ωB97M-V/SMD//B3LYP-D4 run on Si-O bond-breaking step for hydridosilsesquioxane (cluster model SiH2(OSiH3)-OSiH3) reacting with F⁻ in water, 3 added explicit waters, c(etchant) = 1 mol/L, along the associative path (remark: this method missed its lab check; rough, as its top isn't a saddle) finished: Gibbs free energy barrier at 25 °C (largest rise from the reactants or any preceding minimum) = 117.9 kJ mol⁻¹, log₁₀(k_TST/s⁻¹) per bond (25 °C, [etchant] = 1 M) = -7.9, dilute-limit log k at 25 °C (k = second-order Eyring rate constant per bond in M⁻¹ s⁻¹) = -7.9
hybrid DFT (HSE06) run on AlN (wurtzite), Li content 2.08% and Ti content 4.17% of cation sites, σ = 0, monodomain, single SQS configuration, Al45Ti2LiN48 (remark: not checked against measurements) finished: e33 piezoelectric coefficient = 1.64 C/m², e31 piezoelectric coefficient = -0.59 C/m², e15 piezoelectric coefficient = -0.29 C/m², e31,f = -1.13 C/m²
RPBE + a Boltzmann size-effect model run on scandium germanide ScGe [#63], Fuchs–Sondheimer p = 0, no grain-boundary scattering, averaged over orientations (remark: not checked against measurements; its bulk resistivity comes from a calculation that missed its lab check) finished: square-wire resistivity at 295 K and 5 nm linewidth = 106 μΩ·cm, square-wire resistivity at 295 K and 10 nm linewidth = 71.0 μΩ·cm, square-wire resistivity at 295 K and 20 nm linewidth = 53.7 μΩ·cm, square-wire resistivity at 295 K and 50 nm linewidth = 44.1 μΩ·cm
r²SCAN+rVV10 run on SiCl4 adsorbed on amorphous HfO2 with 6.7 F per nm², associative (non-dissociative) adsorption at 0.84 nm⁻² (remark: one small patch, and a learned potential made the glass; the surface is metastable, as it has a lower form; at best metastable, as a reacted form is lower in r2SCAN+rVV10) finished: sum of the net atomic Bader charges over the adsorbate = 0.03 e, adsorption-induced change in vacuum level, ΔE_vac = -0.39 eV
r²SCAN+rVV10 run on monoclinic P21/c HfO2 with 3.12% cation-site Ba doping and 1.56% of O sites vacant for charge compensation, on a (111) polar-phase template at -1% epitaxial strain, in its own energetically favored orientation, one Hf31BaO63 quasirandom configuration (remark: not checked against measurements) finished: εr^S (static, mean) = 21.6, static permittivity normal to the film at fixed strain, with its long axis at about 55° to the film's normal, its twofold axis at about 55° to the film's normal and the normal within its acute angle = 19.5, average ion-clamped dielectric constant ε∞ = 4.54, lowest principal clamped static permittivity ε^S = 15.7, intermediate principal static dielectric constant at constant strain = 20.8, largest principal static εr at constant strain = 28.3
HSE06 on r²SCAN geometries run on amorphous oxide with a metal composition of In:Ga:Zn = 10:1:1, O atom (bonded to 3 In and 1 Ga; 3.32 Å from the defect) at interstitial H (charge -1; as H on metal; nearest metals In at 1.8 Å, In at 1.9 Å, Ga at 3.1 Å, Ga at 3.3 Å and In at 3.3 Å) (remark: such values missed their lab check; a learned potential made the glass; usually not the lowest form at this charge; includes a lasting rearrangement of the glass) finished: ¹⁷O quadrupolar coupling constant C_Q = -2.54 MHz
ωB97M-V//ωB97X-D3(BJ) run on Cl⁺ elimination from AlCl(OH)⁺ in vacuum to yield Al(OH) (remark: not checked against measurements) finished: reaction energy for dissociation at 0 K = 8.37 eV
hybrid DFT (HSE06) run on an O vacancy in amorphous InGaZnO4 (cooled at 270 K/ps), 168-atom sample no. 1, Fermi level at the conduction band minimum, against ½O2 (remark: a learned potential made the glass; not checked against measurements; corrected for the glass's own relaxation) finished: formation energy of the most favorable site in the +2 charge state = 2.25 eV
RPBE ΔSCF on r²SCAN+rVV10 geometries run on clean C54-TiSi2(001) slab, Si atom (bonded to 3 H, and to Ti of the surface) of intact adsorbed SiH4, surface coverage 0.64 nm⁻² (remark: not checked against measurements; the thin slab distorts; the surface is metastable, as it has a lower form) finished: work-function-corrected Si 2p3/2 binding energy shift vs. Si with 4 bonded H neighbours in SiH4 vapour (Φ of the adsorbate-free surface added) = -3.50 eV
ωB97M-V//r²SCAN+rVV10 run on dried non-crystalline SiO2 featuring exposed, strained Si sites and free OH groups at an areal density of 1.4 nm⁻², HfCl4 adsorbed, in-plane cell area 1.45 nm² (remark: not checked against measurements; one patch of a glass that a learned potential made; the slab has a lower form) finished: adsorption energy of the intact molecule, negative when bound = -1.30 eV
rev-vdW-DF2 run on reaction Mo(acac)* + O* → Mo(CH3C(O)CHC(CH2)O)* + OH* on Mo(321), acac: acetylacetonate (remark: the barrier may be too low, as DFT didn't follow the whole path) finished: breaking C-H bond distance at the TS = 1.56 Å, H-O separation at the saddle point for the nascent bond = 1.13 Å, imaginary frequency of the transition state (magnitude, rigid slab) = 823 1/cm, q_Bader(ads) at the TS = -2.14 e, zero-point energy contribution to the forward activation barrier = -0.09 eV
optB88-vdW//r²SCAN+rVV10 run on amorphous TiO2 with 4.1 OH per nm², MoO2Cl2 adsorbed on a full inhibitor layer of butanethiol (bound by BuSH + OH* → C4H9S* + H2O; 2.7 per nm²), less one molecule per cell,, 1.46 nm² cell (remark: not checked against measurements; includes a rearrangement of the surface; one patch of a glass that a learned potential made) finished: adsorption energy of the intact molecule, negative when bound = -1.46 eV
optB88-vdW//rev-vdW-DF2 run on reaction CH3CCH2* + O* → CH3CCH* + OH* on the W(110) surface (remark: the same calculation in rev-vdW-DF2 missed its lab check; a lower path, on which other bonds change too, may exist) finished: ΔE‡ from the separately adsorbed reactants = 1.34 eV
PBE0-D3(BJ) run on the gas-phase reaction Si(NEt2)4 → SiH(NEt2)3 + EtN=CHMe (remark: not checked against measurements) finished: ΔH‡_298K for a single step = 316.1 kJ mol⁻¹, ΔS^‡ for one step at 298 K, 1 bar = 1 J/(mol K)
RPBE//rev-vdW-DF2 run on nickel silicide NiSi [#62], (201) slab, outer planes as cut: Ni/Si/Si/Ni at depths of 0.0/0.4/0.6/1.0 Å, axes: 5.2 × 3.4 × 5.6 Å (remark: not checked against measurements) finished: E_surf = 1.82 J m-2
DFT (LDA) run on Ga/P co-substituted anatase TiO2 with 1 Ga and 1 P on the Ti sublattice per 16 f.u., lowest-energy arrangement identified, zero stress, space group P1, ideal anatase setting with a ≤ b, monodomain, clamped (constant-strain) response at 0 K (remark: the same calculation in r2SCAN+rVV10 missed its lab check; the cell is polar, so this may be a frozen ferroelectric's response) finished: mean static dielectric constant ε0 = 36.8, a-axis static dielectric constant = 45.5, static dielectric tensor component εbb = 42.4, εc(0) = 22.3
ωB97M-V//ωB97X-D3(BJ) run on gas-phase F-loss channel [RhF2]⁺ → [RhF]⁺ + F (remark: not checked against measurements) finished: reaction energy for dissociation at 0 K = 2.70 eV
scalar-relativistic r²SCAN run on pair of neutral S and Rb atoms in vacuum, lowest state found, a positive value means Rb is the positive end of the dipole finished: dipole moment μ at an interatomic distance of 1.8 Å = 3.86 D, dipole moment μ at an interatomic distance of 2 Å = 5.82 D, dipole moment μ at an interatomic distance of 2.2 Å = 7.04 D, dipole moment μ at an interatomic distance of 2.4 Å = 8.09 D
CCSD(T)//ωB97X-D3(BJ) run on gaseous GaClI2, name: chlorodiiodogallium (remark: not checked against measurements; probably a little low, as the bonds to iodine come out too short) finished: EA (vertical) = 0.73 eV, vertical detachment energy (VDE) of the anion = 3.00 eV
hybrid DFT (HSE06) run on tungstenite (WS2) [#194], Bi_W center (remark: not converged with the cell's size; spin-orbit coupling matters here, and is left out; a charge may not be stable; a lower state may be missing; this method missed its lab check) finished: (−1/−2) level relative to the valence band maximum = 1.30 eV, (−1/−2) level's depth below the conduction band minimum = 0.29 eV
rev-vdW-DF2//r²SCAN+rVV10 run on Si(110), with one H on each top Si atom, after replacing 7.2 H per nm² by F, removal of one surface atom as SiF4(g), 1.25 nm² cell (remark: not checked against measurements; an upper bound) finished: minimum removal energy over the sites sampled, any ligands coming from the surface = 2.84 eV
DFT (r2SCAN) run on Al substituting for Co at the coincidence interface of Si-terminated CoSi2(111) with β-Si3N4(0001), most stable site, one solute atom per 0.49 nm², matched at 4:1 surface cells, rotated by 0°, Si3N4 strained by -1.2% and -1.2% (remark: an idealized interface, with no sites tried inside the Si3N4) finished: shortest Al-Si distance from the solute = 2.48 Å, shortest Al-N distance from the solute = 3.35 Å, shortest Al-Co distance from the solute = 3.40 Å, atoms-in-molecules (AIM) charge of the Al solute atom = 1.91 e, Voronoi volume VV of solute Al = 15.4 Å3
r²SCAN+rVV10 run on SiF2 adsorbed on bare CoSi2(111), ending in a Si-Co-Si trilayer, coverage 0.91 per nm², intact finished: nearest adsorbate Si–surface Si bond distance = 2.40 Å, d_min(Si_ads-Co_surf) = 2.16 Å, largest Δd(Si-F) on adsorption = -0.013 Å
HSE06 on r²SCAN geometries run on amorphous In-Ga-Zn oxide (In:Ga:Zn = 4:2:3), Zn atom (bonded to 5 O at 1.97 to 2.26 Å), defect-free, quenched sample 4 (remark: such values missed their lab check; a learned potential made the glass) finished: ⁶⁷Zn NQCC (C_Q) = 14.0 MHz
scalar-relativistic r²SCAN run on pair of neutral Ar and Se atoms in vacuum, lowest state found, V(r)/(Z_1Z_2e²/4πε_0r) (remark: not checked against measurements) finished: screening function at an interatomic distance of 3 Å = 3.22e-05, screening function at an interatomic distance of 3.25 Å = 7.96e-06
ωB97M-V//ωB97X-D3(BJ) run on gaseous W(CO)3(NH3), name: amminetricarbonyltungsten finished: lowest-energy spin multiplicity = 1
harmonic transition-state theory on optB88-vdW//rev-vdW-DF2 run on reaction Al(CH3)(Cp)* → Al(Cp)* + CH3* on Al-terminated θ-CuAl2(001) (remark: the same calculation in rev-vdW-DF2 missed its lab check on barriers; a bond is so stretched that an adsorbate may be little more than its pieces; the barrier may be far too high, as the path may not begin at the reactant's lowest pose; the path may not begin at the reactant's pose) finished: lg(k_fwd/s⁻¹) at 200 °C = 7.4, lg(k_fwd/s⁻¹) at 300 °C = 8.6, lg(k_fwd/s⁻¹) at 400 °C = 9.4
r²SCAN+rVV10 on rescaled rev-vdW-DF2 geometries run on Sn in place of one Ir atom in the top plane of the stepped Ir(211) surface (remark: the same calculation in rev-vdW-DF2 missed its lab check on pure metals) finished: ΔE_sub for host + α-Sn(s) → Sn-substituted host + Ir(s) = -2.46 eV, energy of segregation from the corresponding site 4.6 Å deep to this site (negative if favorable) = -3.14 eV
r²SCAN (VASP) run on gallium arsenide GaAs [#216], Se replacing As at the coherent twin interface with (111) twin plane, rotation twin, q = +1 (remark: not checked against measurements; uncertain by about 0.005 eV from the potential step across the fault) finished: dopant segregation energy at the site closest to the fault plane, taken from the side of the polar fault with the lower dopant energy, negative values meaning segregation is favored = -0.025 eV
binary-encounter-Bethe (BEB) theory on Hartree-Fock orbitals with an ωB97M-V threshold run on gaseous Li(OH), name: hydroxolithium (remark: not checked against measurements) finished: total cross section for ionization by electron impact at 10 eV = 0.172 Å², total cross section for ionization by electron impact at 12 eV = 0.636 Å², total cross section for ionization by electron impact at 15 eV = 1.26 Å², total cross section for ionization by electron impact at 20 eV = 2.21 Å², total cross section for ionization by electron impact at 30 eV = 3.33 Å², total cross section for ionization by electron impact at 50 eV = 4.20 Å²
LAK on r²SCAN geometries run on amorphous In-Ga oxide (In:Ga = 1:5), O atom (bonded to 1 In and 2 Ga; 3.63 Å from the defect) at interstitial H (charge -1; as a hydroxyl; nearest metals Ga at 2.3 Å, Ga at 2.4 Å, In at 2.6 Å, Ga at 2.8 Å and Ga at 3.0 Å) (remark: such values missed their lab check; a learned potential made the glass; metals trap two of the electrons, and in HSE06 such forms are almost never as stable as charge +1) finished: ¹⁷O quadrupolar coupling constant C_Q = 5.88 MHz
optB88-vdW//rev-vdW-DF2 run on the reaction SiN(CH3)2* → N(CH3)2* + Si* on Si-terminated MnP-type RhSi(011) (axes b < a < c) (remark: the same calculation in rev-vdW-DF2 missed its lab check) finished: transition-state energy relative to the adsorbed reactant = 0.14 eV